gas-phase dissociative electron attachment e⁻ + ZnEt(OtBu) → Zn(OtBu) + C2H5⁻
functional: r2SCAN-D4//ωB97X-D3(BJ)
remark: not checked against measurements
0 K thermochemical limit for the reaction: 3.16 eV

gas-phase ion-pair formation e⁻ + Htfac → CF3C(OH)CHCO⁻ (rearranged) + CH3⁺ + e⁻, parent molecule: trifluoroacetylacetone (enol)
functional: PBE0-D3(BJ)//ωB97X-D3(BJ)
remark: not checked against measurements
0 K thermochemical limit for the reaction: 10.32 eV